Calculated properties

compound; symmetry; system; functional; result; experimental value
In5GaAsPSb4; Cm; -; r2SCAN; "ρ 5.471 g/cm^3; average nearest-neighbor distance 2.646 Å; cell length a 19.36 Å; unit-cell parameter b 4.456 Å; c-axis length 8.938 Å; conventional unit cell angle β 103.3 °"; -
TaNb2N; C2/m; -; r2SCAN; "ρ 10.63 g/cm^3; average nearest-neighbor distance 2.133 Å; cell length a 8.788 Å; unit-cell parameter b 4.546 Å; c-axis length 3.016 Å; conventional unit cell angle β 99.13 °"; -
rhombohedral BaMgTl2Cl6; R-3, No. 148; -; r2SCAN; "ρ 4.216 g/cm^3; average nearest-neighbor distance 2.711 Å; cell length a 7.808 Å; c-axis length 17.53 Å; average distance from the Ba site to its 6 nearest neighbors 3.044 Å"; -
trigonal WMoAgAl9; P312, No. 149; -; r2SCAN; "ρ 5.682 g/cm^3; average nearest-neighbor distance 2.735 Å; cell length a 4.918 Å; c-axis length 8.797 Å; average distance from the Ag site to its 12 nearest neighbors 2.783 Å"; -
tetragonal YZrC2; P4/mmm, No. 123; -; r2SCAN; "ρ 5.841 g/cm^3; average nearest-neighbor distance 2.437 Å; cell length a 3.446 Å; c-axis length 4.887 Å; average distance from the C site to its 6 nearest neighbors 2.439 Å"; -
hexagonal WV2B6; P6/mmm, No. 191; -; r2SCAN; "ρ 7.977 g/cm^3; average nearest-neighbor distance 1.912 Å; cell length a 5.227 Å; c-axis length 3.085 Å; average distance from the W site to its 12 nearest neighbors 2.341 Å"; -
Ca4Fe; Pm-3m; -; r2SCAN; "ρ 1.946 g/cm^3; average nearest-neighbor distance 3.082 Å; cell length a 5.692 Å; average distance from the Fe site to its 6 nearest neighbors 2.846 Å"; -
MoZrCrRu; P4mm; -; r2SCAN; "ρ 9.130 g/cm^3; average nearest-neighbor distance 2.671 Å; cell length a 3.116 Å; c-axis length 6.374 Å; average distance from the Mo site to its 8 nearest neighbors 2.657 Å"; -
hexagonal Zr3Nb3SiAs2; P-62m, No. 189; -; r2SCAN; "ρ 7.421 g/cm^3; average nearest-neighbor distance 2.700 Å; cell length a 7.167 Å; c-axis length 3.674 Å; average distance from the Nb site to its 12 nearest neighbors 2.958 Å"; -
TiCu2; P4/nmm; -; r2SCAN; "ρ 7.293 g/cm^3; average nearest-neighbor distance 2.545 Å; cell length a 3.047 Å; c-axis length 8.579 Å; average distance from the Cu site to its 12 nearest neighbors 2.654 Å"; -
CaLaIr; P3m1; -; r2SCAN; "ρ 6.177 g/cm^3; average nearest-neighbor distance 2.821 Å; cell length a 4.167 Å; c-axis length 6.635 Å; average distance from the Ca site to its 3 nearest neighbors 2.894 Å"; -
orthorhombic GeS (germanium(II) sulfide); Pmn21, No. 31; -; rVV10; "ρ 3.921 g/cm^3; average nearest-neighbor distance 2.524 Å; cell length a 3.862 Å; unit-cell parameter b 4.067 Å; c-axis length 5.647 Å; average distance from the S site to its 3 nearest neighbors 2.559 Å"; GeS (amorphous): density 3.31 g/cm³ (freshly precipitated powder)
rhombohedral B7NAs6; R3, No. 146; -; r2SCAN; "ρ 5.182 g/cm^3; average nearest-neighbor distance 1.893 Å; cell length a 8.643 Å; c-axis length 8.012 Å; mean first-shell distance at the B site 1.938 Å"; -
MgTe; F-43m; +2% uniaxial strain along [001]; r2SCAN; "ρ 3.718 g/cm^3; average nearest-neighbor distance 2.804 Å; shortest Mg nearest-neighbour distance 2.804 Å; maximum first-shell bond length around magnesium 2.804 Å; mean transverse strain ε_trans -0.782 %"; unstrained MgTe (wurtzite, P63mc): density 3.86 g/cm³ (calculated density)
tetragonal CdBeZn2O4; I-42m, No. 121; -; HSE06; "ρ 5.884 g/cm^3; average nearest-neighbor distance 1.809 Å; cell length a 4.618 Å; c-axis length 8.367 Å; average distance from the Cd site to its 4 nearest neighbors 2.185 Å"; -
orthorhombic La2Ni2ON3; Fmmm, No. 69; -; r2SCAN; "ρ 7.206 g/cm^3; average nearest-neighbor distance 2.080 Å; cell length a 7.057 Å; unit-cell parameter b 7.548 Å; c-axis length 7.843 Å; average distance d_avg from O to the 2 nearest atoms 2.013 Å"; -
cubic ZrRhSb; F-43m, No. 216; +1% (110) biaxial strain; r2SCAN; "ρ 8.303 g/cm^3; average nearest-neighbor distance 2.725 Å; shortest Rh nearest-neighbour distance 2.723 Å; maximum first-shell bond length around rhodium 2.753 Å; out-of-plane strain normal to (110) -0.844 %"; -
TiSe2Cl2; P-1; -; r2SCAN+D3(BJ); "ρ 3.948 g/cm^3; average nearest-neighbor distance 2.363 Å; cell length a 6.325 Å; unit-cell parameter b 6.622 Å; c-axis length 6.958 Å; average distance from the Ti site to its 8 nearest neighbors 2.579 Å"; -
orthorhombic SrNiAuZn2; Cmcm, No. 63; -; r2SCAN; "ρ 8.137 g/cm^3; average nearest-neighbor distance 2.613 Å; cell length a 6.127 Å; unit-cell parameter b 10.52 Å; c-axis length 6.003 Å; average distance d_avg from Au to the 5 nearest atoms 2.636 Å"; -
triclinic Pd3Au3Cu3InSn2; P-1, No. 2; -; PBEsol; "ρ 12.69 g/cm^3; average nearest-neighbor distance 2.746 Å; cell length a 5.527 Å; unit-cell parameter b 5.673 Å; c-axis length 6.918 Å; average distance d_avg from In to the 12 nearest atoms 2.825 Å"; -
tetragonal Au6Cu; P4/mmm, No. 123; -; r2SCAN; "ρ 16.35 g/cm^3; average nearest-neighbor distance 2.803 Å; cell length a 3.967 Å; c-axis length 8.037 Å; average distance from the Cu site to its 12 nearest neighbors 2.832 Å"; -
orthorhombic CrB (chromium monoboride); Pnma, No. 62; -; r2SCAN; "ρ 6.325 g/cm^3; average nearest-neighbor distance 1.953 Å; cell length a 5.453 Å; unit-cell parameter b 2.906 Å; c-axis length 4.162 Å; average distance from the Cr site to its 7 nearest neighbors 2.176 Å"; CrB (orthorhombic (ξ), Cmcm): density 6.11 g/cm³ (X-ray density)
orthorhombic Rb4BiAsSb4; Fmm2, No. 42; -; r2SCAN; "ρ 4.300 g/cm^3; average nearest-neighbor distance 3.142 Å; cell length a 9.514 Å; unit-cell parameter b 11.04 Å; c-axis length 16.37 Å; mean first-shell distance at the Rb site 3.884 Å"; -
rhombohedral Ge9C5; R3m, No. 160; -; r2SCAN; "ρ 5.758 g/cm^3; average nearest-neighbor distance 2.103 Å; cell length a 3.211 Å; c-axis length 69.14 Å; average distance from the C site to its 4 nearest neighbors 1.937 Å"; -